Calculations on La on Hf's site next to W on Hf's site in monoclinic HfO2 (P21/c) (charge -2, spin 3/2, about C1 symmetry, nucleus: Hf with 7 O at 2.04 to 2.23 Å, 3.35 Å from the atom with the most spin) with r2SCAN on HSE06 geometries (remark: hardly checked against measurements for such a metal; the isotropic part lacks core polarization) yield an isotropic ¹⁷⁷Hf hyperfine coupling a of 4.58 MHz and an axial ¹⁷⁷Hf hyperfine coupling b (A∥ = a + 2b) of -0.12 MHz.
Calculations on the complex formed by a Ta-on-Hf substitution and an Y-on-Hf substitution in hafnium zirconate (Pc, #7) (polar orthorhombic phase, Hf and Zr in alternate (001) planes, charge +1, spin 1/2, about C1 symmetry, nucleus: Hf with 7 O at 2.03 to 2.22 Å, 2.21 Å from the atom with the most spin) with DD-PBE0 on HSE06 geometries (remark: a lower, rearranged state exists; the isotropic part lacks core polarization) yield an isotropic ¹⁷⁷Hf hyperfine coupling a of -21.3 MHz and an axial ¹⁷⁷Hf hyperfine coupling b (A∥ = a + 2b) of -0.68 MHz.
Calculations on Ga on Al's site next to Hf on Al's site in theta-Al2O3 (C2/m) (charge 0, spin 1/2, on the Al site with 4 O at a mean 1.77 Å and the Al site with 6 O at a mean 1.93 Å, about C1 symmetry, nucleus: Hf with 6 O at 2.02 to 2.25 Å, part of the defect and with the most spin) with PBEsol on HSE06 geometries (remark: hardly checked against measurements for such a metal; this charge is never the stable one; the orbital term is left out, and may be large; the isotropic part lacks core polarization) yield an isotropic ¹⁷⁷Hf hyperfine coupling a of 214 MHz and an axial ¹⁷⁷Hf hyperfine coupling b (A∥ = a + 2b) of 9.33 MHz.
With r2SCAN on HSE06 geometries, we obtain for the complex formed by a Hf-on-Ga substitution and the Ga vacancy in monoclinic gallia (charge -1, spin 1/2, on the Ga site with 4 O at a mean 1.84 Å and the Ga site with 4 O at a mean 1.84 Å, about Cs symmetry, nucleus: Hf with 6 O at 2.04 to 2.08 Å, part of the defect, 3.74 Å from the atom with the most spin) (remark: this charge is never the stable one; the isotropic part lacks core polarization) an isotropic ¹⁷⁷Hf hyperfine coupling a of -0.49 MHz and an axial ¹⁷⁷Hf hyperfine coupling b (A∥ = a + 2b) of 0.07 MHz.